Calculated properties

rhombohedral SnBiSbTe₄ in R3m
functional: optB88-vdW
remark: doubtful: the gap is so narrow that the bands may be inverted
electron band mass: 0.11 m_0

trigonal HfNbCN in P3m1
functional: GGA-PBEsol
ΔHf: -1.21 eV atom⁻¹

V3Al3Bi2Sb in C2
functional: DFT-LDA
volume: 17.1 Å^3/atom

hexagonal indium monosulfide in P6₃/mmc, Zn_In, 1 in 16
functional: PBE+D3(BJ)
energy of substitution: 0.68 eV

tetragonal SnSiGe₂(110) slab in I4̄2d, 4.2 Å film, hydrogen-capped
functional: r2SCAN meta-GGA
slab thickness between the outermost non-H nuclei: 2.165 Å
closest contact distance among atoms other than hydrogen: 2.380 Å

trigonal WMoAl₁₀ in P312, Zn_Al (site 2 of 5), 1 in 30
functional: GGA-PBEsol
length of lattice vector a: 4.878 Å
length of lattice vector c: 8.820 Å
average bond length at the dopant site (12 nearest neighbors): 2.776 Å
lattice volume change on a per-atom basis: -0.119 %

Ge₂SSe, V_Se[0] in a sheet, 32-atom cell, from the pure elements
functional: PET-MAD-S 1.6 (machine-learned potential)
remark: doubtful: it relaxed to a cell whose proportions differ from the given one's by over 8%
formation enthalpy: 2.33 eV

B2 AgSc in Pm-3m, (110) surface, 9.6 Å film
functional: GGA-PBEsol
mean nearest-neighbour (NN) spacing: 2.829 Å
z_max − z_min of the slab's atomic positions: 7.230 Å
minimum atomic pair distance r_min: 2.809 Å

monoclinic AlNO₄(100) slab in P2₁, 11.6 Å film
functional: PBE0@PBE
calculated band gap Eg: 4.67 eV

tetragonal Pt₂CuAl in P4/mmm
functional: r2SCAN meta-GGA
average DOS within approximately ±0.4 eV of the Fermi level: 0.216 states/eV per atom

In2CO in R3m, (11-20) surface, 9.2 Å film
functional: GGA-PBE
surface energy σ: 0.88 J/m^2

sulvanite-type copper vanadium selenide
functional: GGA-PBE
volume: 22.5 Å^3/atom